[PET-OMat-S (machine-learned potential)] ordered Ba₀.₅Sr₁.₅Si₃ (Amm2) (remark: doubtful: the cell and its end members may not have kept one structure): ΔH_mix relative to Sr₂Si₃ (Cmcm) and Ba₂Si₃ (Cmcm) = -1.828 meV per atom
[DFT (r2SCAN)] ordered Ba₁.₅Sr₀.₅Si₃ (Amm2) (remark: doubtful: the cell and its end members may not have kept one structure): ΔH_mix relative to Sr₂Si₃ (Cmcm) and Ba₂Si₃ (Cmcm) = 0.895 meV per atom